Calculated properties

[HSE] Sr3Be3SbAs2H3 (space group R3, #146): atomic volume = 17.2 Å³ per atom
[PBEsol on HSE06 bands + SOC] ordered Sc0.5In0.5N (space group P4/nmm, #129), +1.5% biaxial strain in the (001) plane (remark: doubtful): directionally averaged electron mobility at room temperature = 173.3 cm2/V·s, mean μe in the strained plane at room temperature = 260.0 cm2/V·s
[DFT-LDA] ScAgPtZn (space group F-43m, #216): N(E) within ~0.2 eV of EF = 0.479 states/eV per atom, average Fermi velocity = 6.559 10⁵ m/s
[PET-OMAD-S (machine-learned potential)] K2CdSiSe4 (space group I-42m, #121): wavenumber of the lowest-lying optical phonon at the Brillouin zone centre (negative if imaginary) = 33.47 cm-1